{"formula": "AsP5", "sg": "Cm", "xc": "PET-MAD-S 1.6+D3(BJ) (machine-learned potential)", "wavenumber of the lowest-lying optical phonon at the Brillouin zone centre (negative if imaginary) [cm^-1]": 79.86}
{"formula": "Co2Cu5", "sg": "I4/mmm", "xc": "PBEsol", "wavenumber of the lowest-lying optical phonon at the Brillouin zone centre (negative if imaginary) [cm^-1]": 83.86}
{"formula": "InAl2P2As", "sg": "P63mc", "xc": "PET-OMat-S (machine-learned potential)", "wavenumber of the lowest-lying optical phonon at the Brillouin zone centre (negative if imaginary) [cm^-1]": 33.28}
{"formula": "LiCaGaF6", "sg": "P312", "xc": "PBEsol", "wavenumber of the lowest-lying optical phonon at the Brillouin zone centre (negative if imaginary) [cm^-1]": 127.2}
{"formula": "Mg2Y2Cu", "sg": "Ibam", "xc": "PET-OMat-S (machine-learned potential)", "wavenumber of the lowest-lying optical phonon at the Brillouin zone centre (negative if imaginary) [cm^-1]": 61.84}
{"formula": "CaHgO2", "sg": "P63/mmc", "xc": "MACE-MPA-0 (machine-learned potential)", "wavenumber of the lowest-lying optical phonon at the Brillouin zone centre (negative if imaginary) [cm^-1]": 21.44}
{"formula": "Ta3W2Mo2", "sg": "P-1", "xc": "PBEsol", "wavenumber of the lowest-lying optical phonon at the Brillouin zone centre (negative if imaginary) [cm^-1]": 123.0}
{"formula": "Y2ScRh3", "sg": "P4/mmm", "xc": "PET-MAD-S 1.6 (machine-learned potential)", "wavenumber of the lowest-lying optical phonon at the Brillouin zone centre (negative if imaginary) [cm^-1]": 72.37}
{"formula": "YZr2Ga", "sg": "Cmcm", "xc": "PBEsol", "wavenumber of the lowest-lying optical phonon at the Brillouin zone centre (negative if imaginary) [cm^-1]": 66.58}
{"formula": "CaTa2O6", "sg": "C2/m", "xc": "PBEsol", "wavenumber of the lowest-lying optical phonon at the Brillouin zone centre (negative if imaginary) [cm^-1]": 113.9}
{"formula": "MgVN2", "sg": "R-3m", "xc": "SevenNet-0 (machine-learned potential)", "wavenumber of the lowest-lying optical phonon at the Brillouin zone centre (negative if imaginary) [cm^-1]": -221.1}
{"formula": "TiTaAl4", "sg": "Cmcm", "xc": "PBEsol", "wavenumber of the lowest-lying optical phonon at the Brillouin zone centre (negative if imaginary) [cm^-1]": 119.7}
{"formula": "Zr4AuAg", "sg": "P4/mmm", "xc": "PBEsol", "wavenumber of the lowest-lying optical phonon at the Brillouin zone centre (negative if imaginary) [cm^-1]": 66.56}
{"formula": "Mg3Y3PtPd2", "sg": "P-62m", "xc": "PBEsol", "wavenumber of the lowest-lying optical phonon at the Brillouin zone centre (negative if imaginary) [cm^-1]": 82.34}
{"formula": "Pb4O2SBr2", "sg": "C2/m", "xc": "PBEsol", "wavenumber of the lowest-lying optical phonon at the Brillouin zone centre (negative if imaginary) [cm^-1]": 45.81}
{"formula": "Cr2Hf2C3", "sg": "C2/m", "xc": "r2SCAN", "wavenumber of the lowest-lying optical phonon at the Brillouin zone centre (negative if imaginary) [cm^-1]": 127.5}
{"formula": "Bi2SbTe", "sg": "R-3m", "xc": "PET-MAD-S 1.6 (machine-learned potential)", "remark": "doubtful: it relaxed to a cell whose proportions differ from the given one's by over 8%", "wavenumber of the lowest-lying optical phonon at the Brillouin zone centre (negative if imaginary) [cm^-1]": 38.07}
{"formula": "NiAgCu2", "sg": "R3m", "xc": "MACE-MPA-0 (machine-learned potential)", "wavenumber of the lowest-lying optical phonon at the Brillouin zone centre (negative if imaginary) [cm^-1]": 33.48}
{"formula": "WRuB4", "sg": "P-6m2", "xc": "PET-MAD-S 1.6 (machine-learned potential)", "wavenumber of the lowest-lying optical phonon at the Brillouin zone centre (negative if imaginary) [cm^-1]": 157.1}
{"formula": "TaMoReSe6", "sg": "Cm", "xc": "PET-OMAD-S+D3(BJ) (machine-learned potential)", "wavenumber of the lowest-lying optical phonon at the Brillouin zone centre (negative if imaginary) [cm^-1]": 80.18}
{"formula": "CaRu4Ge6", "sg": "I-42m", "xc": "PBEsol", "wavenumber of the lowest-lying optical phonon at the Brillouin zone centre (negative if imaginary) [cm^-1]": 83.09}
{"formula": "BaCaNi4Ge2", "sg": "P-6m2", "xc": "PBEsol", "wavenumber of the lowest-lying optical phonon at the Brillouin zone centre (negative if imaginary) [cm^-1]": 39.88}
{"formula": "Zr3RuRh2", "sg": "P-3m1", "xc": "PET-OMAD-S (machine-learned potential)", "wavenumber of the lowest-lying optical phonon at the Brillouin zone centre (negative if imaginary) [cm^-1]": 69.73}
{"formula": "BaAgSbSe3", "sg": "P21/m", "xc": "MACE-MPA-0 (machine-learned potential)", "wavenumber of the lowest-lying optical phonon at the Brillouin zone centre (negative if imaginary) [cm^-1]": 31.20}